a-Zn$_2$SiO$_4$, reaction Si-O + NH3 → Si-NH2 + H-O of one molecule with one Si-O bond, one typical bond, r(Si–O) = 1.63 Å, CN(attacked Si) = 4 O, CN(leaving O) = 1 Si + 2 Zn, θ at O = 124°, 129° relative to the bond
functional: r²SCAN+rVV10
remark: not checked against measurements; a learned potential made the glass; other bonds change too; the search is unsure in glasses with a metal; counted from a lower form of the glass
reactant complex energy with respect to the isolated molecule and the empty glass: 0.18 eV

titanium (Ti) (space group P6$_3$/mmc, #194), free-standing (10$\bar{1}$1) nanofilm (thickness 1.11 nm), 10 atomic layers thick, outermost Ti layer on each side 0.37 Å from the subsurface layer before relaxation
functional: RPBE on rescaled r²SCAN geometries
remark: this method missed its lab check on elements' work functions
work function: 3.91 eV

orthorhombic antimony selenide (space group Pnma, #62), Ru interstitial (Ru$_\text{i}$)
functional: DD-RSH-CAM
remark: a lower state may be missing; less sure for a partly filled d or f shell; a charge may not be stable; this method missed its lab check
(+3/+2) thermodynamic transition level above the valence band edge: 0.28 eV
(+3/+2) thermodynamic transition level below the conduction band edge: 1.09 eV

gas-phase reaction CuCp(PF3) → CuCp + PF3
functional: a collision-limit estimate on CCSD(T)//PBE0-D3(BJ)
remark: not checked against measurements
upper-bound log10 k(p→∞) at 200 °C, with k in s⁻¹: -3.0
upper-bound log10 k(p→∞) at 300 °C, with k in s⁻¹: 0.8
upper-bound log10 k(p→∞) at 400 °C, with k in s⁻¹: 3.4

vanadium aluminum carbide (V$_2$AlC) (space group P6$_3$/mmc, #194), Ga interstitial (Ga$_\text{i}$)
functional: optB86b-vdW on r²SCAN geometries
remark: not checked against measurements
dissolution energy of Ga, referenced to bulk Ga: 2.96 eV

sinoite (disilicon dinitride oxide), N-on-O antisite defect neighboring an O-on-N antisite defect (N$_\text{O}$–O$_\text{N}$), most stable configuration of each charge state
functional: DD-r²SCAN
remark: not checked against measurements
defect relaxation volume in charge state +1 at E$_F$ = E$_{VBM}$: -1.8 Å³
trace of the relaxation volume tensor for q = +1, E$_F$ at the CBM: 8.3 Å³

Ti(OiPr)4 adsorbed on bare GaN(10-10), molecularly adsorbed at 0.55 per nm²
functional: r²SCAN+rVV10
slab deformation energy: 0.68 eV
E(adsorbate in adsorbed geometry) − E(relaxed free adsorbate): 2.62 eV
adsorbate-surface interaction energy E$_{int}$ at the adsorbed geometry: -7.59 eV
nonlocal correlation contribution to the adsorption energy (dispersion): -1.10 eV

(001)-oriented polar orthorhombic Hf$_{0.5}$Zr$_{0.5}$O$_2$ film (space group Pca2_1) between two short-circuited ZrN(110) electrodes, abrupt monodomain MFM stack, ordered alloy of 8 cation layers, rs-ZrN strained to the ferroelectric's lattice, P with respect to cubic fluorite
functional: RPBE on r²SCAN+rVV10 geometries
remark: not checked against measurements; the electrode is strained by up to 6.4%; an electrode reconstructed
normal component of the electric field within the film (negative if directed against the polarisation): -1.3 MV/cm

trinickel silicide (Ni$_3$Si) (space group Pm$\bar{3}$m, #221), vacancy-mediated migration of Y, replacing nickel, with a nickel-site vacancy as its partner
functional: r²SCAN
remark: not checked against measurements
solute–vacancy binding enthalpy at 0 K (positive when the pair is bound): 1.54 eV

hydroxylated α-cristobalite SiO$_2$(101) (single silanols, 4.9 OH/nm²), surface O atom (bonded to Si, and to Si of the adsorbate; level with the adsorbate-free surface's top heavy atom) beside the adsorbed product of the step O-SiH2(NHtBu)* + O3 → O-SiH(NHtBu)(OOOH)* (earlier: SiH2(NHtBu)2 binds at O-H and loses NHtBu as tBuNH2), adsorbate coverage of 0.61 per nm²
functional: r²SCAN on r²SCAN+rVV10 geometries
remark: the product may have lower forms
ground-state q$_{Bader}$(O): -1.62 e
Q$_{Bader}$ of O (final state, incl. core-hole charge): -0.90 e

HfZrO4 (space group Pc), Ti on Hf's site next to interstitial H, polar orthorhombic phase, Hf and Zr in alternate (001) planes, charge 0, C1 symmetry, local vibrational mode: the highest of 3, mainly a stretch of O-H
functional: PBEsol at r²SCAN's lattice
harmonic frequency ω: 3426 1/cm

*Ni(CH$_3$)Cl → *NiCl + *CH$_3$ on the Al-terminated (10$\bar{1}$1) facet of Ni$_2$Al$_3$
functional: optB88-vdW//rev-vdW-DF2
remark: the same calculation in rev-vdW-DF2 missed its lab check; the saddle has no imaginary mode on a rigid slab
forward activation barrier from the adsorbed reactant: 0.24 eV

H at the Σ5 (310)[001] symmetric tilt grain boundary in bcc W, interstitial dopant, areal concentration 6.3×10¹⁸ m⁻²
functional: LAK + Landauer transport
remark: the same calculation in r2SCAN missed its lab check on pure metals' clean boundaries; the functionals differ widely on the added resistance; may not be converged
increase in resistance-area product over the clean boundary: 0 fΩ m²
specific resistance: 1.28 fΩ m²
average electron reflection coefficient: 49.5 %
conductance per area from the Landauer formula: 0.3867 ×10¹⁵ S/m²

gas-phase reaction CH2CHNCCH2 → CH2CNH + C2H2
functional: transition-state theory on ωB97M(2)//PBE0-D3(BJ) with Lindemann falloff
remark: the same calculation in ωB97M-V missed its lab check on main-group rates
log10 of the first-order rate constant in s⁻¹ at 300 °C under 100 Pa of N$_2$: -18.9

a-In-Zn-O (cation ratio In:Zn = 1:1), Zn atom (bonded to 4 O; 3.95 Å from the defect) at interstitial H (charge -1; as a hydroxyl; nearest metals In at 2.2 Å, Zn at 2.3 Å, Zn at 2.3 Å, Zn at 2.5 Å and Zn at 2.8 Å)
functional: r²SCAN
remark: such values missed their lab check; a learned potential made the glass; it may ionize in a larger cell; metals trap two of the electrons, and in HSE06 such forms are almost never as stable as charge +1
electric quadrupole interaction constant C_Q(⁶⁷Zn): 32.7 MHz
asymmetry parameter η of the electric field gradient tensor: 0.49

platinum dialuminide (PtAl$_2$) (space group Fm$\bar{3}$m, #225), Ta at the Al position (Ta$_\text{Al}$)
functional: r²SCAN
remark: not checked against measurements
defect formation energy of dissolved Ta, chemical potentials fixed by bulk Ta and bulk Al: 1.45 eV

boron phosphide (BP) (space group F$\bar{4}$3m, #216), gallium on a boron site at a coherent twin boundary (CTB) on (111), twinned by rotation, not reflection, net charge 0
functional: r²SCAN (VASP)
remark: not checked against measurements
segregation energy at the site closest to the fault plane (negative = bound): -0.123 eV

amorphous Ga$_2$O$_3$, Ga atom (bonded to 6 O; to 5 O without the defect; 3.78 Å from the defect) at an O vacancy (charge +2; the missing O was bonded to 3 Ga; nearest metals Ga at 1.9 Å, Ga at 2.4 Å, Ga at 2.7 Å, Ga at 3.0 Å and Ga at 3.2 Å)
functional: HSE06 on r²SCAN geometries
remark: such values missed their lab check; a learned potential made the glass
⁷¹Ga C_Q: 15.2 MHz

gaseous CH3Si(CH3)2PH2
functional: ωB97X-D3(BJ)
dipole moment μ: 1.64 D

reduced-density amorphous InGaZnO$_4$ (ρ = 5.24 g cm⁻³), Ga atom (with a share of the trapped electrons; neighbours O at 1.86, 1.88 and 1.89 Å; nearest metal Zn at 2.59 Å; 1.56 Å from the defect) at an O vacancy with one H 2.4 Å away (charge -1; as H on metal; the missing O was bonded to 1 Ga and 2 Zn; the metals nearest to the vacant site are Zn at 1.5 Å, Ga at 1.6 Å, Zn at 1.6 Å, Zn at 3.5 Å and Ga at 3.6 Å)
functional: LAK ΔSCF on r²SCAN geometries
remark: not checked against measurements; a learned potential made the glass; metals trap two of the electrons, and in HSE06 such forms are almost never as stable as charge +1; without the cell's charged background, about 0.2 eV higher per unit of positive charge
Ga 2p XPS binding energy shift vs. the mean over Ga atoms in the defect-free film: -0.94 eV

the aqueous equilibrium [Ag(C2O4)(H2O)2]⁻ ⇌ [Ag(C2O4)(OH)]²⁻ + H2O + H⁺, ligand, in any protonation state: oxalate
functional: PBE0-D3(BJ)/SMD//B3LYP-D4 with no outer waters and a literature proton hydration energy
remark: the same calculation in ωB97M-V/SMD missed its lab check; the method's mean absolute error on like measurements is 4.1 log units
ionisation constant pKa at 25 °C: 12.3

unpassivated GaAs(110) surface, reaction Ti(NMe2)4 → Ti(NMe2)3* + NMe2* (dissociative adsorption), 1.35 nm² surface cell
functional: r²SCAN+rVV10
remark: the saddle covers only a later part of the step; the saddle may be that of another motion
zero-point vibrational contribution to the activation energy out of the adsorbed precursor state: -0.03 eV
ZPE correction to the apparent activation barrier, measured from the separated reactants: 0.03 eV

a-InGaZnO (In:Ga:Zn = 1:3:6), O atom (neighbours Ga at 1.88 Å (which has 4 O), Ga at 1.90 Å (3 O), Ga at 1.94 Å (4 O); 3.78 Å from the defect) at an O vacancy holding one H (charge 0; as H on metal; the missing O was bonded to 1 Ga and 3 Zn; nearest metals Zn at 1.8 Å, Zn at 2.0 Å, Ga at 2.2 Å, Zn at 2.5 Å and Zn at 3.2 Å)
functional: r²SCAN
remark: a learned potential made the glass; this form is never the stable one in HSE06
integrated s spin density within the atom's PAW sphere: 0.016 electrons
l = 1 projected spin population in the atom's PAW augmentation sphere: 0.074 electrons

surface reaction N(CH$_3$)$_2$_ads → CH$_3$NCH$_2$_ads + H_ads on single-crystal Pt(111)
functional: RPBE//rev-vdW-DF2
forward activation barrier from the adsorbed reactant: 0.36 eV

polar Pca2_1 Hf$_{0.5}$Zr$_{0.5}$O$_2$(001) slab between the O faces of two IrO$_2$(100) electrodes shorted together, 8 cation planes thick, ordered alloy, rutile IrO2 strained to fit the film, abrupt single-domain model, polarization counted from cubic fluorite, with 1/2 O added for each outermost cation at its top interface, polarized toward the top interface, reached by spontaneous reversal from the opposite polarity, planes counted from the interface that the polarization points away from
functional: r²SCAN+rVV10
remark: not checked against measurements
average atoms-in-molecules (AIM) charge per cation in cation layer 7: 2.66 e
average atoms-in-molecules (AIM) charge per cation in cation layer 8: 2.64 e

3-atom Nb cluster on the bare, p(2×2)-reconstructed Ge(100) surface with buckled dimers, lowest-energy structure found, unreacted with the surface
functional: r²SCAN+rVV10
remark: this method missed its lab check; may include a change of the surface itself; an atom lies within the surface; the flat form isn't level
E$_b$ = [n E$_{adatom}$/slab − E$_{cluster}$/slab − (n − 1) E$_{slab}$]/n: 0.01 eV
energy per atom relative to the bulk metal: 1.04 eV
E$_b$ = (E$_{slab}$ + n E$_{atom}$ − E$_{cluster}$/slab)/n: 5.72 eV

a-In-Zn-O (cation ratio In:Zn = 1:2), Zn atom (bonded to 4 O; 3.85 Å from the defect) at interstitial H (charge -1; as a hydroxyl; nearest metals In at 2.5 Å, In at 2.6 Å, In at 2.8 Å, In at 2.9 Å and In at 3.3 Å)
functional: r²SCAN
remark: not checked against measurements; a learned potential made the glass; metals trap two of the electrons, and in HSE06 such forms are almost never as stable as charge +1; includes a lasting rearrangement of the glass; without the cell's charged background, about 0.2 eV higher per unit of positive charge; with the core hole its sign may differ
Zn 1s XPS binding energy shift (initial-state approximation) referenced to the mean of all Zn sites in the defect-free film: -0.13 eV
initial-state chemical shift of the Zn 1s XPS binding energy from the same atom's defect-free value: -0.24 eV

reaction Rh(cod)(Cp)* → Rh(cod)* + (Cp)* on Rh(111) precovered with 5.7 NH per nm², 1.57 nm² cell, cod: 1,5-cyclooctadiene
functional: harmonic transition-state theory on rev-vdW-DF2
remark: this method missed its lab check on clean surfaces' barriers; the barrier may be too high, as the path starts above the reactants' lowest state; a lower path may have been missed; may be too fast, as any rise to the separated fragments isn't counted
base-10 logarithm of the forward reaction rate constant in s⁻¹ at 200 °C: -12.4
base-10 logarithm of the forward reaction rate constant in s⁻¹ at 300 °C: -8.0
base-10 logarithm of the forward reaction rate constant in s⁻¹ at 400 °C: -4.9
base-10 logarithm of the reaction probability per incident gas molecule at 300 °C, if not blocked by the layer: -17.2

monoclinic HfO$_2$(001) sandwiched between TaN(001) electrodes, Ta atom (bonded to 1 H at 1.91 Å, 5 N at 2.08 to 2.48 Å and 1 Ta at 2.84 Å; bonded to the added H; in the electrode's outer plane) at interstitial H (1.8 Å into the monoclinic HfO2(001) from the electrode's outer plane) in a stack
functional: r²SCAN
remark: one small model of the interface; the stack has a lower, rebuilt form
q$_{Bader}$(Ta) in the ground state: 1.80 e

β-Si3N4(10-10) with 4.5 NH2 and 4.5 NH per nm², O atom (in O2; bonded to O; accepting an H bond from N) of reacted O3 (split into H2NO (with NH2 from the slab, with no bond to the surface) and O2 (on Si)), coverage 0.76 per nm²
functional: r²SCAN ΔSCF on r²SCAN+rVV10 geometries
remark: not checked against measurements; other products may be lower
initial-state part of the O 1s shift (relative to O bonded to 2 O in gaseous O3): -7.23 eV

Pd segregant at the Ti-terminated Ru(0001)/TiN(111) coincidence interface, substitution at the most compressed Ru site, coverage one solute per 1.01 nm², 16 and 13 surface cells matched, relative rotation 13.9°, TiN strained 0.3% and 0.3%
functional: r²SCAN
remark: not checked against measurements; an idealized interface, with no sites tried inside the TiN
dopant or impurity segregation energy, bulk Ru substitutional site as zero (negative if trapped): -0.10 eV

surface reaction AlH(CH$_3$)$_2$F_ads → AlH(CH$_3$)$_2$_ads + F_ads on RuAl(110), Al/Ru termination
functional: RPBE//rev-vdW-DF2
remark: this method puts whole depositions too far uphill
energy of reaction with all species adsorbed separately: 0.00 eV